Simulation summary

| Crystal | Symmetry | System | Method | Remark | Result |
|---|---|---|---|---|---|
| Pt | I4/mmm | - | LDA | - | electronic DOS in a window of about ±0.2 eV centered on the Fermi energy 1.129 states/eV per atom; average Fermi velocity 6.550 10⁵ m/s |
| Ta-Mn compound TaMn | Pm-3m | (110) facet, 12.8 Å film | optB88-vdW | - | electronic DOS in a window of about ±0.2 eV centered on the Fermi energy 0.828 states/eV per atom |
| YCo4Sn2Ge4 | I-42m | (001) surface, 12.5 Å film | LDA | - | electronic DOS in a window of about ±0.2 eV centered on the Fermi energy 0.634 states/eV per atom |
| Ca2Al3 | Fdd2 | (100) surface, 12.7 Å film | LDA | - | electronic DOS in a window of about ±0.2 eV centered on the Fermi energy 0.671 states/eV per atom |
| Ta-W-Mo compound TaW2Mo | Fm-3m | (110) facet, 6.7 Å film | HSE03+SOC | - | electronic DOS in a window of about ±0.2 eV centered on the Fermi energy 0.790 states/eV per atom |
| Mg-Ir-Zn compound MgIrZn2 | I4/mmm | (100) facet, 3.8 Å film | PBEsol | doubtful | electronic DOS in a window of about ±0.2 eV centered on the Fermi energy 0.532 states/eV per atom |
| U2SbN2 | I4/mmm | (101) facet, 10.9 Å film | PBEsol+SOC | - | electronic DOS in a window of about ±0.2 eV centered on the Fermi energy 1.761 states/eV per atom; largest local magnetic moment (spin contribution) 1.265 Bohr magnetons; magnitude of the largest atomic orbital magnetic moment 2.179 Bohr magnetons |
| barium iridium arsenide BaIr2As2 | I4/mmm | (101) facet, 15.4 Å film | PBEsol | - | electronic DOS in a window of about ±0.2 eV centered on the Fermi energy 0.413 states/eV per atom |
| Ta-W compound Ta4W5 | I4/mmm | (101) facet, 12.1 Å film | r2SCAN+SOC | - | electronic DOS in a window of about ±0.2 eV centered on the Fermi energy 0.758 states/eV per atom |
| delta-Al3Ni2 | P-3m1 | (11-20) facet, 4.0 Å film | r2SCAN | - | electronic DOS in a window of about ±0.2 eV centered on the Fermi energy 0.667 states/eV per atom |
| tantalum ruthenium silicide TaRu5Si4 | P4/mmm | (110) facet, 4.1 Å film | HISS | - | electronic DOS in a window of about ±0.2 eV centered on the Fermi energy 0.492 states/eV per atom |
| La2Cu2GeSn | P-6m2 | (11-20) facet, 8.8 Å film | LDA | doubtful | electronic DOS in a window of about ±0.2 eV centered on the Fermi energy 0.490 states/eV per atom |
| BiTeSe4 | P-1 | nanosheet, 3 layers | HSE06+D3(BJ) | - | electronic DOS in a window of about ±0.2 eV centered on the Fermi energy 0.494 states/eV per atom |
| Hf-Pt-Ga compound Hf2PtGa2 | C2/m | (001) facet, 8.6 Å film | WC | - | electronic DOS in a window of about ±0.2 eV centered on the Fermi energy 0.655 states/eV per atom |
| Y-Zr-Ga compound YZr2Ga | Cmcm | (010) facet, 10.3 Å film | HISS | - | electronic DOS in a window of about ±0.2 eV centered on the Fermi energy 0.773 states/eV per atom |
| strontium copper nickel phosphide SrCuNiP2 | I-4m2 | (100) facet, 12.0 Å film | rMS-RPBEl | - | electronic DOS in a window of about ±0.2 eV centered on the Fermi energy 0.378 states/eV per atom |
| Fe-Co-Ni compound FeCoNi | Pnma | (001) facet, 7.4 Å film | PBEsol | - | electronic DOS in a window of about ±0.2 eV centered on the Fermi energy 0.953 states/eV per atom; spin polarization ratio near the Fermi energy -65.88 %; largest local magnetic moment (spin contribution) 2.930 Bohr magnetons |
| Mg4Pt2PdAu | R-3m | (10-10) surface, 5.2 Å film | r2SCAN | - | electronic DOS in a window of about ±0.2 eV centered on the Fermi energy 0.317 states/eV per atom |
| Y-Au compound YAu4 | C2/m | (100) facet, 10.0 Å film | HSE06 | - | electronic DOS in a window of about ±0.2 eV centered on the Fermi energy 0.329 states/eV per atom |
| Y2HfGa2 | - | (100) film, about 14 Å thick (on the ordered crystal's own axes) | HSE03 | - | electronic DOS in a window of about ±0.2 eV centered on the Fermi energy 0.858 states/eV per atom |
| Sc-Pt-Sn compound ScPtSn | - | film, in (10-10) orientation,, about 8 Å thick, with Pd for the outermost Pt | HSE06 | - | electronic DOS in a window of about ±0.2 eV centered on the Fermi energy 0.576 states/eV per atom |
| BaGa2Al4 | Cmmm | (110) surface, 8.6 Å film | PBEsol | doubtful | electronic DOS in a window of about ±0.2 eV centered on the Fermi energy 0.380 states/eV per atom |
| titanium niobium boride Ti2NbB4 | Immm | (100) facet, 7.6 Å film | LDA | - | electronic DOS in a window of about ±0.2 eV centered on the Fermi energy 0.505 states/eV per atom |
| La-Y-Ni-Zn compound LaY2Ni4Zn2 | C2/m | (010) facet, 8.2 Å film | PBEsol | - | electronic DOS in a window of about ±0.2 eV centered on the Fermi energy 0.864 states/eV per atom |
| titanium vanadium nitride TiVN | P3m1 | (11-20) facet, 8.7 Å film | optB86b-vdW | - | electronic DOS in a window of about ±0.2 eV centered on the Fermi energy 0.679 states/eV per atom; spin polarization ratio near the Fermi energy 11.18 %; largest local magnetic moment (spin contribution) 0.645 Bohr magnetons |
| palladium copper germanide Pd6Cu2Ge | P-62m | - | vdW-DF3-opt2 | - | electronic DOS in a window of about ±0.2 eV centered on the Fermi energy 0.476 states/eV per atom |
| Mg-Y-Ni-Ga compound MgYNi2Ga2 | P-3m1 | (10-10) facet, 14.4 Å film | PBEsol | - | electronic DOS in a window of about ±0.2 eV centered on the Fermi energy 0.660 states/eV per atom |
| ScPt2Si2 | P4/nmm | (100) surface, 7.7 Å film | r2SCAN+SOC | - | electronic DOS in a window of about ±0.2 eV centered on the Fermi energy 0.591 states/eV per atom |
| 1T-NbTe2 | P-3m1 | - | HISS | - | electronic DOS in a window of about ±0.2 eV centered on the Fermi energy 0.504 states/eV per atom; average Fermi velocity 5.731 10⁵ m/s |
| palladium telluride Pd2Te3 | P-3m1 | (10-10) facet, 10.6 Å film | HSE06 | - | electronic DOS in a window of about ±0.2 eV centered on the Fermi energy 0.226 states/eV per atom |
| Pt-Ag compound PtAg | R-3m | - | MS-PBEl | - | electronic DOS in a window of about ±0.2 eV centered on the Fermi energy 0.698 states/eV per atom; average Fermi velocity 5.173 10⁵ m/s |
| V-Mo-Ru compound V3Mo2Ru | P4/mmm | (110) facet, 4.3 Å film | r2SCAN | doubtful | electronic DOS in a window of about ±0.2 eV centered on the Fermi energy 1.223 states/eV per atom |